Computed values

Within r²SCAN, Zn2TiON2 [Cmc21] is found to have a crystal density of 5.19 g cm⁻³, an E_compound − E_competing phases of 2 meV per atom and an atomisation energy per atom of 4.59 eV per atom.

Within r2SCAN+rVV10, YScSe₂ [R3m, no. 160] is found to have a crystal density of 5.48 g cm⁻³, an E_compound − E_competing phases of 12 meV per atom, an atomisation energy per atom of 5.42 eV per atom and a DOS at EF of 0.25 per eV per atom.

defect chalcopyrite mercury gallium selenide [I4̄, no. 82] was studied in r2SCAN+rVV10, where its crystal density equals 6.10 g cm⁻³, its E_compound − E_competing phases equals -28 meV per atom and its atomisation energy per atom equals 3.11 eV per atom. In the lab, it shows a density of 6.18 g/cm³ (defect chalcopyrite).

Within r2SCAN+rVV10, rock-salt LaN [Fm-3m] is found to have a crystal density of 6.86 g cm⁻³ and an atomisation energy per atom of 6.10 eV per atom. Measurements on it find a density of 6.73 g/cm³ and a cohesive energy of 289 kcal/mol (six-coordinate structure).

Within r²SCAN, NaCaTiTaO₆ [Pc, no. 7] is found to have a crystal density of 5.64 g cm⁻³, an E_compound − E_competing phases of 12 meV per atom and an atomisation energy per atom of 6.45 eV per atom.

Within r²SCAN, MnNi₆Zn [Fm3̄m, no. 225] is found to have a crystal density of 8.85 g cm⁻³, an E_compound − E_competing phases of 26 meV per atom, an atomisation energy per atom of 4.20 eV per atom and a DOS at EF of 0.53 per eV per atom.

Within r²SCAN, Cd₄In₂O₇ [P6₃/mmc, no. 194] is found to have a crystal density of 6.66 g cm⁻³, an E_compound − E_competing phases of 97 meV per atom and an atomisation energy per atom of 3.63 eV per atom.

Within r²SCAN, Pt₄Cu₅Al [P1̄, no. 2] is found to have a crystal density of 14.12 g cm⁻³, an E_compound − E_competing phases of 29 meV per atom, an atomisation energy per atom of 4.96 eV per atom and a DOS at EF of 0.34 per eV per atom.

Ca₂NdTaO₆ [Pc, no. 7] was studied in r²SCAN, where its crystal density equals 6.20 g cm⁻³ and its E_compound − E_competing phases equals -9 meV per atom.

Ca4Cd3Pb [I4/mmm] was studied in r²SCAN, where its crystal density equals 5.19 g cm⁻³, its E_compound − E_competing phases equals 21 meV per atom, its atomisation energy per atom equals 2.28 eV per atom and its DOS at EF equals 0.44 per eV per atom.

α-SnSe [Pnma] was studied in r2SCAN+rVV10, where its crystal density equals 6.04 g cm⁻³, its E_compound − E_competing phases equals -91 meV per atom and its atomisation energy per atom equals 3.56 eV per atom. In the lab, it shows a density of 6.179 g/cm³ (orthorhombic, 300 K) and a cohesive energy of 619 kJ/mol (heats of formation).

Within r²SCAN, Heusler Ru₂CrSn is found to have a crystal density of 10.43 g cm⁻³, an E_compound − E_competing phases of -81 meV per atom, an atomisation energy per atom of 4.96 eV per atom and a DOS at EF of 0.04 per eV per atom.

Within r²SCAN, D022 NbAl3 [I4/mmm] is found to have a crystal density of 4.58 g cm⁻³, an E_compound − E_competing phases of -79 meV per atom, an atomisation energy per atom of 4.78 eV per atom and a DOS at EF of 0.13 per eV per atom. In the lab, NbAl3 (DO22, I4/mmm) shows a density of 4.5 g/cm³ (approximate).

Cd₃ZnSe₄ [P4̄3m, no. 215] was studied in r²SCAN, where its crystal density equals 5.49 g cm⁻³, its E_compound − E_competing phases equals 9 meV per atom and its atomisation energy per atom equals 2.63 eV per atom.

Within r²SCAN, Sc₂Ir₆B [Fm3̄m, no. 225] is found to have a crystal density of 16.20 g cm⁻³, an E_compound − E_competing phases of -116 meV per atom, an atomisation energy per atom of 7.16 eV per atom and a DOS at EF of 0.39 per eV per atom.

Within r2SCAN+rVV10, orthorhombic holmium aluminate is found to have a crystal density of 7.97 g cm⁻³ and an E_compound − E_competing phases of -21 meV per atom.

Within r2SCAN+U, LiVSiO4 [Pnma] is found to have a crystal density of 3.59 g cm⁻³ and an E_compound − E_competing phases of 15 meV per atom.

Within r²SCAN, Ba6RhPt2 [Pnnm] is found to have a crystal density of 5.62 g cm⁻³, an E_compound − E_competing phases of 15 meV per atom, an atomisation energy per atom of 3.77 eV per atom and a DOS at EF of 0.60 per eV per atom.

Within r²SCAN, BaAu₃Bi₃ [P6₃/m, no. 176] is found to have a crystal density of 11.21 g cm⁻³, an E_compound − E_competing phases of 21 meV per atom, an atomisation energy per atom of 3.11 eV per atom and a DOS at EF of 0.28 per eV per atom.

Within r²SCAN, Pd₆AlSe₂ [I4mm, no. 107] is found to have a crystal density of 8.96 g cm⁻³, an E_compound − E_competing phases of 28 meV per atom, an atomisation energy per atom of 4.14 eV per atom and a DOS at EF of 0.45 per eV per atom.

Within r2SCAN+rVV10, stannite copper zinc silicon selenide is found to have a crystal density of 5.34 g cm⁻³, an E_compound − E_competing phases of 6 meV per atom and an atomisation energy per atom of 3.67 eV per atom. Experiment gives Cu2ZnSiSe4 (orthorhombic, Pmn21) a density of 5.22 g/cm³.

Within r²SCAN, Zr₃Cu₄Si₄ [Immm, no. 71] is found to have a crystal density of 6.51 g cm⁻³, an E_compound − E_competing phases of -7 meV per atom, an atomisation energy per atom of 5.28 eV per atom and a DOS at EF of 0.43 per eV per atom.

Within r²SCAN, η-Ti₄Zn₂N is found to have a crystal density of 5.79 g cm⁻³, an E_compound − E_competing phases of 83 meV per atom, an atomisation energy per atom of 4.49 eV per atom and a DOS at EF of 0.69 per eV per atom.

Ca₁₁Cd₄In₉ [Cmmm, no. 65] was studied in r²SCAN, where its crystal density equals 4.81 g cm⁻³, its E_compound − E_competing phases equals 43 meV per atom, its atomisation energy per atom equals 2.53 eV per atom and its DOS at EF equals 0.43 per eV per atom.

Within r²SCAN, TlUO2(HSeO3)(SeO3) [P21/c] is found to have a crystal density of 5.63 g cm⁻³, an E_compound − E_competing phases of -39 meV per atom and an atomisation energy per atom of 4.55 eV per atom.

TiWNi₆ [Pmm2, no. 25] was studied in r²SCAN, where its crystal density equals 10.55 g cm⁻³, its E_compound − E_competing phases equals 14 meV per atom, its atomisation energy per atom equals 5.31 eV per atom and its DOS at EF equals 0.71 per eV per atom.

zinc aluminum telluride (ZnAl₂Te₄) [I4̄, no. 82] was studied in r2SCAN+rVV10, where its crystal density equals 4.91 g cm⁻³, its E_compound − E_competing phases equals -24 meV per atom and its atomisation energy per atom equals 3.29 eV per atom. In the lab, ZnAl2Te4 (I-4) shows a density of 4.9 g/cm³.

K2Si4O9 [P-1] was studied in r²SCAN, where its crystal density equals 2.35 g cm⁻³, its E_compound − E_competing phases equals -4 meV per atom and its atomisation energy per atom equals 5.92 eV per atom. Experimentally, K2Si4O9 (amorphous) has a density of 2.387 g/cm³.

Sr₃Ir [Pnma, no. 62] was studied in rev-vdW-DF2, where its crystal density equals 5.52 g cm⁻³, its E_compound − E_competing phases equals 4 meV per atom and its DOS at EF equals 0.57 per eV per atom.

dichromium carbide (Cr₂C) [P3̄1m, no. 162] was studied in r²SCAN, where its crystal density equals 6.15 g cm⁻³, its E_compound − E_competing phases equals 21 meV per atom, its atomisation energy per atom equals 4.84 eV per atom and its DOS at EF equals 0.27 per eV per atom.

Within r²SCAN, VPt₃ [Pm3̄m, no. 221] is found to have a crystal density of 17.83 g cm⁻³, an E_compound − E_competing phases of -22 meV per atom, an atomisation energy per atom of 5.95 eV per atom and a DOS at EF of 0.95 per eV per atom.

Ho₄GaS₃ [Pm3̄m, no. 221] was studied in PBEsol, where its crystal density equals 8.20 g cm⁻³, its E_compound − E_competing phases equals -1 meV per atom and its DOS at EF equals 0.24 per eV per atom.